Calculated properties

Q: What does DFT-PBEsol give for the perovskite compound KNbO3 ((001) film, +2% biaxial epitaxial strain, Amm2, apc ≤ bpc) (remark: the same calculation in PBEsol on the r2SCAN+rVV10 structure missed its lab check)?
A: The electronic dielectric constant along a is 4.98, the optical dielectric constant along the b axis is 4.98 and the optical permittivity ε∞ along c is 5.74.

Q: What does DFT-PBEsol give for anatase-phase TiO2 ((001) thin film, -0.5% in-plane biaxial strain, I41/amd, ideal anatase cell setting with a ≤ b) (remark: the same calculation in PBEsol on the r2SCAN+rVV10 structure missed its lab check)?
A: The electronic dielectric constant along a is 6.85, the optical dielectric constant along the b axis is 6.85 and the optical permittivity ε∞ along c is 6.24.

Task: estimate the PBEsol on r²SCAN+rVV10 geometries result for perovskite-phase SrTiO3 with Hf occupying 1 of the Ti sites in 4 formula units ((001) epilayer with +3% biaxial strain, sp. gr. P2, pseudocubic a ≤ b) (remark: this method missed its lab check; for one orientation of the dopants).
Answer: electronic dielectric constant along a 5.20, optical dielectric constant along the b axis 5.20 and optical permittivity ε∞ along c 5.51

Q: What does DFT (LDA) give for the perovskite compound CaZrO3 (film orientation (001), biaxial strain 0%, space group Pnma (No. 62), pseudocubic frame with a ≤ b) (remark: the same calculation in PBEsol on the r2SCAN+rVV10 structure missed its lab check)?
A: The electronic dielectric constant along a is 4.71, the optical dielectric constant along the b axis is 4.63 and the optical permittivity ε∞ along c is 4.71.

Q: What does DFT (LDA) give for TiO2 in the rutile structure with Ga on 2 of the Ti sites and 1 O site left vacant in 8 formula units ((001) film at a biaxial strain of +2%, lowest-energy atomic arrangement found, space group P1, ideal rutile basis with a ≤ b) (remark: the same calculation in PBEsol on the r2SCAN+rVV10 structure missed its lab check)?
A: The electronic dielectric constant along a is 5.94, the optical dielectric constant along the b axis is 5.98 and the optical permittivity ε∞ along c is 6.96.

Q: What does DFT (LDA) give for the perovskite compound CaTiO3 ((001) thin film with in-plane lattice fixed to that of SrVO3, P21/m structure, pseudocubic frame with a ≤ b) (remark: the same calculation in PBEsol on the r2SCAN+rVV10 structure missed its lab check)?
A: The electronic dielectric constant along a is 6.31, the optical dielectric constant along the b axis is 6.30 and the optical permittivity ε∞ along c is 6.31.

Task: estimate the PBEsol on r²SCAN+rVV10 geometries result for rutile TiO2 with 1 Sc_Ti and 1 H_i per 8-f.u. cell (lowest-energy configuration in the search, zero-stress geometry, symmetry P1, a ≤ b along the parent rutile axes) (remark: this method missed its lab check).
Answer: electronic dielectric constant along a 6.54, optical dielectric constant along the b axis 6.58 and optical permittivity ε∞ along c 7.49

Task: estimate the DFT-PBEsol result for rutile-structured TiO2 with 4 aluminum substituted for titanium and 2 missing oxygen atoms per 12 formula units (lowest arrangement found, stress-free, space group Pmma, the ideal rutile cell's axes a ≤ b) (remark: the same calculation in PBEsol on the r2SCAN+rVV10 structure missed its lab check).
Answer: electronic dielectric constant along a 5.00, optical dielectric constant along the b axis 5.00 and optical permittivity ε∞ along c 5.94